Formula & System & Theory & Remark & Adsorption energy, defined as E(adsorbate/surface) − E(surface) − E(free adsorbate) [eV] \\
\hline
SiCl4 adsorbed on low-cristobalite SiO2(101) with a surface Si–CH3 density of 4.9 nm⁻² & undissociated, 0.61 molecules/nm² & r2SCAN+rVV10 & not checked against measurements & -0.29 \\